B2GP-PLYP-D3(BJ)//ωB97X-D3(BJ) predicts that the reaction InClBr2(g) + e⁻ → InBr2⁻(g) + Cl(g) (remark: not checked against measurements) has a thermodynamic threshold energy at 0 K of 0.23 eV.
RPBE//PBE0-D3(BJ) predicts that the gas-phase reaction dmbd → CH3C(CH2)CCH2 + CH3 (dmbd: 2,3-dimethylbutadiene) has a 298 K enthalpy of reaction of 324.1 kJ/mol.
CCSD(T)//ωB97X-D3(BJ) gives gaseous SbF2Cl (name: chlorodifluoroantimony) (remark: not checked against measurements) a vertical ionization energy of 11.54 eV, an adiabatic ionisation energy of 11.23 eV, a vertical electron affinity of 0.20 eV, an adiabatic electron affinity of 1.34 eV and an anion vertical detachment energy of 3.23 eV.
ωB97M-V/C-PCM//B3LYP-D4 with no outer waters gives the complexation equilibrium [YCl(H2O)7]²⁺ + Cl⁻ ⇌ [YCl2(H2O)6]⁺ + H2O in water (remark: the same calculation in ωB97M-V/SMD missed its lab check) a log10 of the stability constant at 25 °C of 6.2.
r2SCAN+rVV10 predicts that a single Co adatom on 4H-SiC(0001), with one H on each top Si atom has a d(ad–H), shortest, most stable site of 1.65 angstrom, an adatom height at the lowest-energy site, relative to the outermost atom of the clean surface of -0.12 angstrom, a Bader charge q in the most favorable site of 0.09 e and an adatom local spin magnetic moment, magnitude, by Hirshfeld analysis at the energetically most favorable site of 1.03 Bohr magnetons.
BEEF-vdW on rev-vdW-DF2 geometries predicts that an ordered monolayer of the phosphonic acid C11H23O3P (R-PO(OH)2 → RPO3H* + H*, R = undec-10-enyl, H* on a surface anion) on bare (111) surface of Cu2O (3.23 molecules per nm², 1 per cell) (remark: not checked against measurements; a non-stoichiometric surface may be more stable; includes a rearrangement of the surface) has an average reaction energy per adsorbate (uncoated surface and gas as reference, negative = favourable) of -2.66 eV.
r²SCAN predicts that interstitial N at the coincidence interface of RhAl(110) with O-terminated α-quartz SiO2(0001) (one solute atom per 1.25 nm², matched at 10:6 surface cells, rotated by 0°, SiO2 strained by 0.9% and -1.1%) (remark: this method missed its lab check; an idealized interface, with no sites tried inside the SiO2; the partner has distorted; the conductor would break within itself first; the fracture surfaces are metastable; the bare oxygen-rich face may have a lower form) has a Rice-Wang embrittlement energy per solute atom, signed negative for embrittlers and positive for cohesion enhancers, solute ending up on the RhAl fracture surface of -0.19 eV and a change in ideal work of separation per unit area on solute segregation, solute remaining on the RhAl surface of -0.02 J m-2.
HSE predicts that interstitial Fe (Fe_i) in corundum-type gallium oxide (charge +2, 4 unpaired electrons) has an on-site spring constant k_min of iron in the most compliant direction of 16.9 eV/Å², an intermediate principal value of the onsite force-constant tensor Φ_ii of the iron atom of 16.9 eV/Å² and an on-site spring constant k_max of iron in the direction of greatest stiffness of 20.4 eV/Å².
optB88-vdW//rev-vdW-DF2 predicts that Mo(HBr)(NH)Br(ads) on β-Mo2N(001) (Mo/N-term.) (remark: the same calculation in rev-vdW-DF2 missed its lab check; the program warned about an electronic state) has a formation energy ΔE_f with respect to solid molybdenum and gaseous HBr, NH3 and H2 of -2.37 eV.
DD-RSH-CAM gives a Fe substitutional on Si (Fe_Si) in disilicon dinitride oxide (space group Cmc21) (remark: this method missed its lab check on levels) a ZPL for capture of a valence-band hole (initial charge state -2) of 6.05 eV, a Franck–Condon relaxation energy on hole trapping by the -2 charge state of 0.92 eV, a mean energy of the phonons coupled to hole capture by a centre of charge -2 of 109 meV, a S (Huang–Rhys, lower bound) for h⁺ capture at q = -2 of 8.4, a classical hole capture barrier (q = -2) of 7.19 eV and an emission maximum assuming radiative hole capture by a center of charge -2 of 5.14 eV.
optB88-vdW//rev-vdW-DF2 gives the elementary step CHNH* + * → HCN* + H* on Ru(10-11) (remark: the same calculation in rev-vdW-DF2 missed its lab check) an E_a from the adsorbed reactant of 1.19 eV.
PBEsol ΔSCF on r2SCAN+rVV10 geometries gives an N atom (in N2, which has no bond to the surface; bonded to N; one of 2 alike) of reacted N2O (split into N2 (with no bond to the surface) and O (on Si)) on Si0.5Ge0.5(100)-(2×1):H with one H per dimer atom (coverage 0.82 per nm²) (remark: one random arrangement of the alloy; other products may be lower; less sure, as electrons probably drifted into a level that the hole pulls down; a charge-transfer final state, so the main line may lie higher) a N 1s BE (vs. E_vac of the adsorbate-free surface, one-point calibration to experiment) of 405.71 eV.